Computed values

| crystal | symmetry | case | theory | result |
|---|---|---|---|---|
| Cu2HgSnTe3Se | Cm | - | r²SCAN+rVV10 | mean atomic volume 28 A^3/atom |
| Cu2ZnSiSeS3 | P1 | - | HSE | formation energy from the elements -0.7 eV per atom |
| CeVO4Cl | C2/m | - | Boltzmann equation in the hybrid HSE06 | coherence (tunnelling) conductivity normalised to total κ_L at 300 K (HSE06 + BTE) 14.76 %; κ_L anisotropy (max/min) at 300 K from the HSE06 phonon BTE 1.27; min. principal κ_L (300 K, BTE, HSE06) 2.47 W/m-K; phonon ⟨Γ/ω⟩ at 300 K (HSE06, BTE) 3.28 %; average κ_L at 300 K (HSE06, BTE) 2.80 W/m-K; HSE06 mean lattice thermal conductivity κ_lat at 300 K including boundary scattering in 50 nm grains 2.1 W/m-K |
| Ge2Te3 | R-3, no. 148 | temperature: 300 | Boltzmann equation in PET-MAD, on a structure that the potential relaxed and DFT didn't | average lattice thermal conductivity at 300 K from the Boltzmann transport equation with a machine-learned potential 0.92 W/m-K; κ_L along the highest-κ_L direction (BTE, MLIP, 300 K) 1.24 W/m-K; lattice contribution to the thermal conductivity at 300 K, minimized over direction (Boltzmann equation, ML interatomic potential) 0.30 W/m-K; κ_ph anisotropy ratio (max/min, 300 K, MLFF + BTE) 4.17; isotopically pure mean κ_L at 300 K (MLIP, BTE) 0.94 W/m-K; phonon ⟨Γ/ω⟩ at 300 K (MLIP, BTE) 1.80 % |